DFT results

Q: What does BEEF-vdW give for GdPt2Si2 [P4/nmm]?
A: The net spin moment is 1.4 μB per atom.

Task: estimate the r²SCAN+rVV10 result for CrFe2Pd8(100) [C2/m] (13.2 Å thick) (remark: not the ground state).
Answer: net spin moment 1.2 μB per atom

Task: estimate the PBEsol result for a thin film exposing the (010) face of SrNiF4 (thickness: approx. 7 Å, indexing: ordered cell) (remark: not the ground state).
Answer: net spin moment 0.3 μB per atom

Q: What does r²SCAN give for La4CoNi3O10 [P-1]?
A: The net spin moment is 0.3 μB per atom.

Task: estimate the HSE06 result for a thin film exposing the (110) face of Mn2FeGa (approx. thickness 8 Å, Sn instead of the outermost Ga).
Answer: net spin moment 2.5 μB per atom

Task: estimate the PBEsol result for VNbO4(110) [C2/c] (8.8 Å thick).
Answer: net spin moment 0.3 μB per atom

Task: estimate the r²SCAN+D3(BJ)-ATM result for LiBa2RuO6(110) [Fm-3m] (8.5 Å thick).
Answer: net spin moment 0.1 μB per atom

Q: What does HSE03 give for HfFeIrGa(110) [F-43m] (4.3 Å thick)?
A: The net spin moment is 0.5 μB per atom.

Q: What does HSE06 give for the (11-20) surface of Ru2CoNi3 [P3m1] (3.9 Å film) (remark: doubtful: the cells may be in different spin or electronic states, so their differences needn't come from the stated change)?
A: The net spin moment is 1.1 μB per atom.

Task: estimate the r²SCAN result for Sc4AgCu [P4/mmm] (remark: doubtful).
Answer: net spin moment 0.4 μB per atom

Q: What does r²SCAN give for Zr3CoAl3Sn2(10-10) [P-62m] (6.0 Å thick)?
A: The net spin moment is 0.0 μB per atom.

Q: What does BLYP give for SrMnSb2 [P4/nmm] (remark: not the ground state)?
A: The net spin moment is 0.9 μB per atom.

Q: What does PBEsol give for Co3Cu4(100) [I4mm] (5.0 Å thick)?
A: The net spin moment is 0.7 μB per atom.

Q: What does BEEF-vdW give for Fe2CoRu5Ga8 [I4/mmm]?
A: The net spin moment is 0.3 μB per atom.

Task: estimate the MS-PBEl result for RuFeAl2 [Fm-3m].
Answer: net spin moment 0.3 μB per atom

Task: estimate the PBEsol+SOC result for VSnS4 [P21/c].
Answer: net spin moment 0.2 μB per atom